Computed values

DFT (PBE) predicts that tetragonal ZrO2 (+3.6% biaxial strain in the (001) plane) has an energy relative to the unstrained cell of 44.97 meV/atom and a mean in-plane stress, positive in tension of 16.77 GPa.

SevenNet-l3i5 (machine-learned potential) gives Sr2AlNbO6 (space group P4/mmm, No. 123) (-1% biaxial strain in the (100) plane) an energy relative to the unstrained cell of 2.532 meV/atom and a mean in-plane stress, positive in tension of -3.293 GPa.

PET-OMat-S (machine-learned potential) predicts that HfZr3O8 (space group Pmm2, No. 25) (+1% biaxial strain in the (010) plane) has an energy relative to the unstrained cell of 1.855 meV/atom and a mean in-plane stress, positive in tension of 2.476 GPa.

r2SCAN meta-GGA predicts that Ga3AlP2As2 (space group Amm2, No. 38) (-1.2% uniaxial strain along [010]) (remark: doubtful: it includes the strain energy of another functional's geometry) has an energy relative to the unstrained cell of -0.323 meV/atom.

SevenNet-0 (machine-learned potential) predicts that Hf2TaNi2Si3 (space group Cm, No. 8) (-0.8% biaxial strain in the (001) plane) has an energy relative to the unstrained cell of 1.471 meV/atom and a mean in-plane stress, positive in tension of -1.992 GPa.

DFT (PBEsol) predicts that InSb (+1% biaxial strain in the (001) plane) has an energy relative to the unstrained cell of 1.120 meV/atom and a mean in-plane stress, positive in tension of 0.541 GPa.

WC predicts that anduoite (RuAs2) (+1.5% uniaxial strain along [010]) has an energy relative to the unstrained cell of 4.122 meV/atom and a uniaxial stress, positive in tension of 5.013 GPa.

PET-OMat-S (machine-learned potential) predicts that BaZnCO3F2 (space group P6_3/m, No. 176) (+3% biaxial strain in the (10-10) plane, other dimensions held) has an energy relative to the unstrained cell of 7.970 meV/atom and a mean in-plane stress, positive in tension of 2.929 GPa.

r2SCAN meta-GGA gives SnGeS3Se (space group P1, No. 1) (-1.5% biaxial strain in the (001) plane) an energy relative to the unstrained cell of 0.430 meV/atom and a mean in-plane stress, positive in tension of -0.167 GPa.

rev-vdW-DF2 predicts that Ge2SbAsTe5 (space group P3m1, No. 156) (+1% biaxial strain in the (0001) plane) has an energy relative to the unstrained cell of 1.429 meV/atom and a mean in-plane stress, positive in tension of 0.802 GPa.

DFT (PBEsol) predicts that Pb2TeSeO6 (space group Pm, No. 6) (-3% uniaxial strain along [010], other dimensions held) has an energy relative to the unstrained cell of 4.883 meV/atom and a uniaxial stress, positive in tension of -3.009 GPa.

PET-OMat-S (machine-learned potential) predicts that LiInO2 (space group I4_1/amd, No. 141) (+1.2% biaxial strain in the (001) plane) has an energy relative to the unstrained cell of 2.125 meV/atom and a mean in-plane stress, positive in tension of 2.477 GPa.